Simulation summary

[PBE] MgPb in R-3m, (11-20) face, 8.9 Å slab: surface energy = 0.50 J/m2
[PBE] GaIn2NAs2 in I-4m2, (100) face, 4.0 Å slab: surface energy = 0.39 J/m2
[rigid-ion Morse (force field)] rock salt NiO, (110) face, 5.7 Å slab: surface energy = 2.05 J/m2
[r²SCAN] alpha-PbF2, (010) face, 9.6 Å slab (remark: doubtful: it includes the strain energy of another functional's geometry): surface energy = 0.41 J/m2
[PBE+D3(BJ)] In2CTe in R3m, (11-20) face, 4.0 Å slab (remark: doubtful: it includes the strain energy of another functional's geometry): surface energy = 0.56 J/m2
[PET-OMat-S (machine-learned potential)] TlSbPBr in R3m, (11-20) surface, 6.0 Å film: surface energy = 0.19 J/m2
[PBEsol] Gd2BiO2 in I4/mmm, (101) face, 3.7 Å slab: surface energy = 0.88 J/m2
[MACE-MPA-0 (machine-learned potential)] ThCr2Si2-type SrCo2P2, (101) face, 3.5 Å slab: surface energy = 1.25 J/m2
[LDA] NbSiAs in P4/nmm, (100) face, 8.7 Å slab (remark: doubtful: it includes the strain energy of another functional's geometry): surface energy = 2.19 J/m2
[PET-OMat-S (machine-learned potential)] ordered In0.5Al0.5P0.5Sb0.5 in P3m1, (11-20) face, 4.3 Å slab: surface energy = 0.27 J/m2
[PBE] MoPt2-type VNi2, (001) face, 3.8 Å slab (remark: doubtful: it includes the strain energy of another functional's geometry): surface energy = 2.66 J/m2
[PBE] delta-TiN, (110) face, 9.0 Å slab: surface energy = 2.59 J/m2
[LDA] Te in Cmmm, (100) surface, 11.3 Å film: surface energy = 0.41 J/m2
[r²SCAN+SOC] Au2CuSn3 in R-3c, (11-20) face, 11.1 Å slab (remark: doubtful: it includes the strain energy of another functional's geometry): surface energy = 0.72 J/m2
[PET-OMat-S+D3(BJ) (machine-learned potential)] ordered Mg0.5Zn0.5Se in P3m1, (11-20) face, 6.1 Å slab: surface energy = 0.55 J/m2
[r²SCAN] TlVO3 in Pbcm, (010) face, 21.9 Å slab: surface energy = 0.25 J/m2
[MACE-MPA-0 (machine-learned potential)] C11b NbSi2 in I4/mmm, (001) surface, 4.1 Å film: surface energy = 1.83 J/m2
[PBEsol] Pb4CdSTe4 in R3m, (11-20) face, 4.4 Å slab: surface energy = 0.22 J/m2
[Buckingham (force field)] TiO2 in Pnma, (001) face, 9.0 Å slab: surface energy = 0.74 J/m2; vs lab value: TiO2 (rutile, P42/mnm): mean surface energy 2.2 J/m² (calorimetry)
[PBEsol] Ti2C in Fd-3m, (001) face, 6.4 Å slab: surface energy = 2.16 J/m2
[PET-OMAD-S (machine-learned potential)] GeSb2Se4 in R-3m, (11-20) face, 7.6 Å slab: surface energy = 0.07 J/m2
[r²SCAN] Na2ThF6 in P-62m, (10-10) face, 5.2 Å slab: surface energy = 0.36 J/m2
[PBE] LaH3 in Fm-3m, (110) face, 7.9 Å slab: surface energy = 0.68 J/m2
[MACE-MPA-0 (machine-learned potential)] VNiSi in F-43m, (110) face, 7.8 Å slab: surface energy = 1.95 J/m2
[SevenNet-0 (machine-learned potential)] Pt3NiS4 in Pmmm, (110) face, 14.9 Å slab: surface energy = 0.44 J/m2
[LDA] PtNiSi2 in Pmn21, (100) surface, 7.0 Å film (remark: doubtful: it includes the strain energy of another functional's geometry): surface energy = 1.95 J/m2
[LDA] AgCuNiSn in F-43m, (110) face, 8.9 Å slab (remark: doubtful: it includes the strain energy of another functional's geometry): surface energy = 1.35 J/m2
[PW91] IrInBi in F-43m, (110) surface, 4.6 Å film (remark: doubtful: it includes the strain energy of another functional's geometry): surface energy = 0.71 J/m2
[PBE+D3] Al2NP in R3m, (11-20) face, 5.2 Å slab (remark: doubtful: it includes the strain energy of another functional's geometry): surface energy = 0.98 J/m2
[r²SCAN] In2Al2S5O in C2, (100) face, 9.1 Å slab: surface energy = 0.49 J/m2
[PW91] α-PbO2-type SnO2 in Pbcn, (001) surface, 10.5 Å film (remark: doubtful: it includes the strain energy of another functional's geometry): surface energy = 1.38 J/m2
[RPBE] TaSi2 in I4/mmm, (001) face, 4.1 Å slab: surface energy = 1.82 J/m2